Simulation summary

- Si dangling bond (backed by two Si and one O) with added F near the interface of La-doped HfO2/SiO2 on Si(001), 0.5 Å into the Si from interface 1, the upper (001) face of Si against SiO2: HSE (remark: one site in one model; the site was built around H, so may be tight; a lower structure may be missing; not checked against measurements) binding energy (positive if bound) relative to interstitial F 6.6 Å into the Si (Fermi level at the VBM of Si) 2.73 eV, binding energy (positive if bound) relative to interstitial F 6.6 Å into the Si (Fermi level at mid-gap of Si) 3.51 eV, binding energy (positive if bound) relative to interstitial F 6.6 Å into the Si (Fermi level at the CBM of Si) 3.50 eV